Computed values

Compound; Symmetry; Case; Theory; Remark; Result
NiSi (MnP-type) (011) twin GB with F interstitials; -; segregant areal density 1.51 nm^-2; r2SCAN + Landauer transport; "this method missed its lab check on pure metals' clean boundaries; may not be converged"; "specific resistance added to the clean boundary's 0.48 fΩ m²; specific resistance 2.32 fΩ m²; mean electron reflection probability 56.7 %; Landauer conductance per area 0.2440 ×10¹⁵ S/m²"
SiC; F-43m; arsenic replacing carbon at the intrinsic stacking fault on the (111) plane, net charge +1 e; r2SCAN (VASP); "not checked against measurements; uncertain by about 0.01 eV from the potential step across the fault"; "segregation energy (on the site nearest the fault plane, negative if bound, from the side of the polar fault on which the guest's energy is lower) 0.135 eV; segregation energy (on the lowest site near the fault, negative if bound, from the side of the polar fault on which the guest's energy is lower) -0.044 eV"
a-SiO2/a-InGaZnO4 stack; -; "O atom (bonded to 1 Ga at 1.83 Å and 3 Zn at 2.02 to 2.27 Å; 6.9 Å into the amorphous InGaZnO4 from the interface) in a stack"; HSE06 hybrid DFT; one small model of the interface; intrinsic-atomic-orbital (IAO) charge of O (ground state) -1.12 e
clean monoclinic HfO2(001) slab; -; "surface Hf atom (bonded to 4 O and 2 H; 0.9 Å below the adsorbate-free surface's top heavy atom) beside reacted SiH4 (split into SiH3 (on Hf and O) and H (on Hf)), 0.95 nm⁻² coverage"; r2SCAN+rVV10; "the surface is metastable, as it has a lower form; other products may be lower"; "shortest bond length Hf-O 1.91 Å; longest bond length Hf-O 2.11 Å; shortest bond length Hf-H 1.97 Å; longest bond length Hf-H 2.21 Å"
WS2 (4 ML, layer sequence AbA BcB AbA BcB); -; site order: bottom to top, uppercase = anion; optB86b-vdW; not checked against measurements; "valence band maximum relative to the vacuum above -5.375 eV; conduction band minimum relative to the vacuum above -4.217 eV"
amorphous SiO2 surface at a coverage of 4.1 OH per nm²; -; "Si atom (in Cl3Si2; bonded to Si, and to 3 O of the surface) of the adsorbed product of the step O-H* + (O)2Si(SiCl3)Cl* → (O)3Si(SiCl3)* + HCl (earlier: Si2Cl6 binds at O-H and loses Cl as HCl, then the grafted group loses Cl as HCl to another O-H; SiCl3 = trichlorosilyl), 0.69 nm⁻² coverage"; r2SCAN ΔSCF on r2SCAN+rVV10 geometries; "not checked against measurements; one small patch, and a learned potential made the glass; the surface is metastable, as it has a lower form; the product may have lower forms"; "core-level Si 2p3/2 binding-energy shift (relative to Si bonded to 3 Cl and Si in gaseous Si2Cl6) -0.43 eV; initial-state part of the Si 2p3/2 shift (relative to Si bonded to 3 Cl and Si in gaseous Si2Cl6) -0.15 eV; final-state (screening) part of the Si 2p3/2 shift (relative to Si bonded to 3 Cl and Si in gaseous Si2Cl6) -0.28 eV"
Rh; Fm-3m; jump of one solute In atom into a neighboring Rh vacancy, 2.69 Å jump with fractional vector 0, 0.5, 0.5; PBEsol + a wind-force scattering model; "the same calculation in r2SCAN missed its lab check; its sign is often wrong in transition metals"; electron-wind coefficient K, the wind's effective charge times the resistivity (negative if pushed along the electron flow) (current along the jump) 46 μΩ cm
WAl12; Im-3; structure optimized with r2SCAN; r2SCAN + spin-orbit coupling + Boltzmann transport with a constant relaxation time; the same calculation in r2SCAN missed its lab check on Hall coefficients for a constant mean free path; ordinary weak-field Hall coefficient at 295 K (negative if electron-like) -4.83 ×10⁻¹⁰ m³/C
the gas-phase reaction Ga(GeH3)Cl2 → GaCl2 + GeH3; -; -; a collision-limit estimate on PBE0-D3(BJ); not checked against measurements; "log10 of an upper bound on the high-pressure rate constant in s⁻¹ (200 °C) -12.1; log10 of an upper bound on the high-pressure rate constant in s⁻¹ (300 °C) -6.9; log10 of an upper bound on the high-pressure rate constant in s⁻¹ (400 °C) -3.3"
interstitial C at the Σ5(310)[001] STGB in CsCl-type NiAl; -; segregant areal density 3.86 nm^-2; r2SCAN meta-GGA; -; "shortest C-Ni distance 2.06 Å; shortest C-Al distance 2.24 Å; expansion normal to the boundary, relative to the clean one 0.08 Å"
Pt (111), bare; -; "reaction HfCl4 → HfCl3* + Cl* at a full inhibitor layer of bis(dimethylamino)dimethylsilane (bound by SiMe2(NMe2)2 → SiC6H17N2* + ½ H2; 1.2 per nm²), supercell area 1.67 nm², p_gas = 10 Pa"; transition-state theory on rev-vdW-DF2//r2SCAN+rVV10; "not checked against measurements; the product can fall back, so it assumes a further step that takes 1 s; with estimated vibrations"; "log10 of the net rate per site in s⁻¹, ignoring competing reactions (150 °C) -3.4; log10 of the net rate per site in s⁻¹, ignoring competing reactions (250 °C) -2.6; log10 of the net rate per site in s⁻¹, ignoring competing reactions (350 °C) -2.0"
TiN (100), bare; -; "reaction Hf(NMe2)4 → C8H23HfN4* + H* (by C-H scission, on the surface's metal atoms; Hf(NMe2)4 = tetrakis(dimethylamido)hafnium), 1.16 nm² supercell"; r2SCAN+rVV10; "this method missed its lab check on barriers; crowded by its periodic images"; "activation barrier (from the adsorbed state) 0.97 eV; transition-state energy (relative to the separated reactants) -2.06 eV"
porous carbon-doped oxide (SiCOH) with a methyl-to-silicon ratio of 2:3 (Si27C18O45H54 supercell); -; reaction Si-O + NH3 → Si-NH2 + H-O of one molecule with one Si-O bond, a single 1.64 Å bond, picked for its low TS energy, between the attacked Si (bound to 3 O, 1 C) and the leaving O (bound to 2 Si, bond angle 128°); PBE0-D3(BJ) on r2SCAN+rVV10 geometries; "barely checked against measurements; the glass is a bond-switching model; probably about 0.2 eV too low, to judge by coupled cluster on molecules"; "transition-state energy (relative to the free gas and the empty glass) 0.99 eV; activation barrier (from the molecule's lowest state beside the bond) 1.07 eV"
a proton bound to O at the 180° domain wall on (100) in tetragonal BaTiO3; -; with a and b clamped to SrTiO3, charge +1, defect at (0, 0.5, 0.5) of the non-polar parent's cell, one defect per 65 Å² of wall, wall moving held flat; PBEsol on r2SCAN+rVV10 geometries; not checked against measurements; barrier for the same area of wall without the defect 0.307 eV
gas-phase dissociative electron attachment e⁻ + SnCl3(OMe) → SnCl3⁻ + OCH3; -; -; ωB97M-V//ωB97X-D3(BJ); not checked against measurements; thermochemical threshold energy at 0 K -1.08 eV
amorphous In-Ga-Zn oxide (In:Ga:Zn = 1:4:1); -; "Ga atom (neighbours O at 1.84, 1.85 and 1.85 Å; H at 1.54 Å; nearest metal Zn at 2.90 Å; 1.54 Å from the defect) at an O vacancy holding one H (charge -1; as H on metal; the missing O was bonded to 1 In and 2 Ga; nearest metals Ga at 1.5 Å, In at 1.6 Å, Ga at 2.3 Å, Ga at 3.3 Å and Zn at 3.6 Å)"; r2SCAN ΔSCF; "not checked against measurements; a learned potential made the glass; metals trap two of the electrons, and in HSE06 such forms are almost never as stable as charge +1; without the cell's charged background, about 0.2 eV higher per unit of positive charge"; core-level Ga 2p binding-energy shift (relative to its element's mean in the defect-free film) -0.35 eV
exit-channel complex of the gas-phase IrF6 + SiCl4 → IrClF5 + SiCl3F ligand exchange; -; on the quartet potential energy surface; PW6B95-D3(BJ)//ωB97X-D3(BJ); "not checked against measurements; strong spin-orbit coupling is left out"; enthalpy at 298 K relative to the separated reactants -101.8 kJ/mol
the reaction SiCl3CH3* → SiCl2CH3* + Cl* on Si-terminated ZrSi2(021) (axes c < a < b); -; -; RPBE//rev-vdW-DF2; DFT didn't follow the whole path; energy of the transition state relative to the gas-phase reactant 0.99 eV
uncharged aqueous species [Ce(C2O4)(OH)(H2O)4]; -; "capped trigonal prismatic, doublet, ligand bound by 2 carboxyl O; ligand, in any protonation state: oxalate"; B3LYP-D4/C-PCM with 12 explicit outer waters; -; "mean bond length from Ce to the ligand's carboxyl O 2.482 Å; mean bond length from Ce to hydroxide 2.330 Å; mean bond length from Ce to water 2.604 Å; number of hydrogen bonds donated to the outer waters 9; number of hydrogen bonds accepted from the outer waters 7"
the fourth transition state in the aqueous cleavage of the Zr-O bond of Zr(OH)3-OZr(OH)3 (a cluster model of ZrO2) by two HF; -; "3 further explicit waters, etchant at 1 mol/L, its parts already together, a path on which the metal first binds the new group; at this point: Zr-O breaks"; ωB97M-V/SMD//B3LYP-D4; -; "Zr-O Wiberg bond order (bond to the leaving group) 0.06; intrinsic atomic orbital charge on the central Zr 1.85 e; intrinsic atomic orbital charge on the leaving O -0.70 e"
borophosphosilicate glass with three B and two P to 14 Si (modelled as Si28B6P4O75); -; one Ne atom, at one cell's lowest site, centred 2.92 Å from the nearest atom of the undisturbed glass, closest contact Ne to O 2.93 Å; r2SCAN on r2SCAN+rVV10 geometries; "not checked against measurements; the glass is a bond-switching model"; solution energy (from the free gas, negative if bound) -0.06 eV
amorphous In-Ga oxide (In:Ga = 1:1); -; O atom (bonded to 2 In and 2 Ga at 1.88 to 2.40 Å), defect-free, quenched sample 4; HSE06 on r2SCAN geometries; "such values missed their lab check; a learned potential made the glass"; quadrupole coupling C_Q of ¹⁷O -2.11 MHz
bare cubic TaN(100), distorted; -; "C atom (in C3H9Si; bonded to 3 H and Si; one of 3 alike) of reacted SiHMe3 (split into C3H9Si (on N) and H (on Ta)), coverage 0.65 per nm²"; r2SCAN on r2SCAN+rVV10 geometries; "the thin slab distorts; the surface is metastable, as it has a lower form; other products may be lower"; "Bader charge of C (ground state) -0.79 e; Bader charge of C (with the core hole, counting its charge) -1.45 e; adsorbate's gain of Bader electrons with the core hole (which overstates the charge transfer) 0.36; range of the initial-state C 1s shifts over the like atoms (highest less lowest) 0.16 eV"
the gas-phase dissociative electron attachment e⁻ + TiCl(OH)2 → TiCl(OH)⁻ + OH; -; -; PBE0-D3(BJ)//ωB97X-D3(BJ); not checked against measurements; thermochemical threshold energy at 0 K 4.24 eV